Computed values

When H_i point defect near the interface of a-ZrO2 on a-Al2O3 (depth of 5.8 Å in amorphous ZrO2 from interface 2, 1 O neighbor(s) in charge state +1, 2 Zr neighbor(s) in charge state -1) is calculated with hybrid DFT (HSE06) (remark: one site in one model; a metastable level; the glass itself may hold the carrier; the H stays a proton, with its electrons on the stack's own atoms; this method missed its lab check), the defect level (+1/0) above E_V of a-ZrO2 is 4.61 eV, the thermodynamic transition level (+1/0), energy below the conduction band minimum of amorphous ZrO2 is 0.46 eV, the defect level (+1/0) above E_V of a-Al2O3 is 4.24 eV and the thermodynamic transition level (+1/0), energy below the conduction band minimum of amorphous Al2O3 is 1.20 eV.